compound  space group  system  method  remark  result
(010)-oriented InGa₃PAs₃ surface  P1  film 4.0 angstroms in thickness  HSE06 hybrid DFT  -  calculated bandgap energy 2.3 eV
Ta₂VC₂Si  I4mm  Vac_Ta⁰ defect (5-fold site), 30-atom host supercell, chemical potentials taken from the elemental phases  DFT (PBEsol)  -  formation energy 4.8 eV
Ru2O5  C2/c  C substituting for O (site 3 of 3), 1 in 20  DFT-LDA  -  density of electronic states g(E) within roughly 0.4 eV on either side of the Fermi level 0.594 states/eV per atom
Ti₂NAs  P6₃/mmc  V_N⁰ defect, 32-atom host supercell, chemical potentials taken from the elemental phases  DFT (PBEsol)  -  formation energy 4.5 eV
(0001)-oriented PtCu₃ surface  P6₃/mmc  film 10.6 angstroms in thickness  MEAM (force field)  -  E_surf 1.4 J m⁻²
NaBaNb2O6  Cmmm  -  HISS+SOC  -  density of electronic states g(E) within roughly 0.4 eV on either side of the Fermi level 0.162 states/eV per atom
La2Pt3NiAl4  P-4m2  -  SCAN+rVV10  -  density of electronic states g(E) within roughly 0.4 eV on either side of the Fermi level 0.690 states/eV per atom
ZrCd₃  Pm3̄m  -  optB86b-vdW  doubtful: it includes the strain energy of another functional's geometry  heat of formation -0.1 eV/atom
KVSe2  P63/mmc  (11-20) surface, 5.2 Å film  r2SCAN meta-GGA  doubtful: the cells may differ in a second way, such as a distortion that only some of them made, so their differences needn't come from the stated change  calculated direct gap Eg,dir 0.433 eV
(110)-oriented Co₃Cu surface  P4/mmm  film 8.7 angstroms in thickness  DFT (PBEsol)  -  density of electronic states g(E) within roughly 0.2 eV on either side of the Fermi level 1.131 states/eV per atom; spin polarization around the Fermi energy -73.91 %; maximum spin magnetic moment on a single atom 1.846 μ_B
(100)-oriented SnGe₂ surface  I4̄m2  slab thickness 8.4 Å, H-passivated  DFT-LDA  -  electron affinity χ 4.1 eV
WAl  -  (001) film, about 12 Å thick ({100} on the underlying cubic axes), with Pt for the outermost Al  optB86b-vdW  -  E_vac − EF 5.3 eV
(112̄0)-oriented Cu₂Al₃ surface  P3̄m1  film 4.1 angstroms in thickness  r2SCAN meta-GGA  -  E_surf 1.1 J m⁻²
TiAuAl  I4mm  Si_Al defect, 1/9 substitution  HSE06 hybrid DFT  -  density of electronic states g(E) within roughly 0.4 eV on either side of the Fermi level 0.358 states/eV per atom
Zr5Al2Sb  Fmmm  neutral Al vacancy, 32-atom cell  LAK  doubtful: the average over energy may be far from the value at the Fermi level itself, and can even change the other way  density of electronic states g(E) within roughly 0.4 eV on either side of the Fermi level 0.937 states/eV per atom
MgZn₃Ga₂  Immm  Ca_Mg defect, 1/6 substitution  r2SCAN+rVV10  -  density of electronic states g(E) within roughly 0.4 eV on either side of the Fermi level 0.249 states/eV per atom